{"formula": "BaSnO2", "sg": "Pma2", "case": "on the lattice of PbSnO2", "xc": "HSE06@PBE", "calculated VBM–CBM gap [eV]": 2.9}
{"formula": "Cu2ZnTiS4", "sg": "I-42m", "xc": "r2SCAN", "remark": "doubtful", "harmonic mean of the directional hole effective masses [m0]": 2.526}
{"formula": "Zn3SiS", "sg": "P3m1", "xc": "PBEsol", "mean atomic volume [A^3/atom]": 18}
{"formula": "Ga7AlN8", "sg": "P3m1", "xc": "HSE06@PBE", "calculated VBM–CBM gap [eV]": 3.4}